DFT results

GGA-PBEsol run on orthorhombic Si₂Ti (Fddd), chlorine atoms randomly occupying silicon lattice sites, 2.9 defects per 100 lattice sites, i.e. 4% of the Si sublattice finished: minimum interatomic distance r_min for Cl-Cl pairs = 2.76 angstrom, minimum Cl–Ti nearest-neighbor distance = 2.44 angstrom, minimum Cl–Si nearest-neighbor distance = 2.49 angstrom, minimum interatomic distance r_min for Ti-Ti pairs = 3.05 angstrom, minimum Ti–Si nearest-neighbor distance = 2.47 angstrom, minimum interatomic distance r_min for Si-Si pairs = 2.37 angstrom